We ran HISS on the Cl-decorated Si dangling-bond defect (two Si-Si back bonds, one Si-O back bond) close to the Si(001)-SiO₂ interface (d_int = 1.3 Å (in Si, from interface #1)) (remark: one site in one model; shallow levels aren't counted; a lower structure may be missing) and found that its charge state stable for all Fermi levels in the Si band gap is 0.00 e.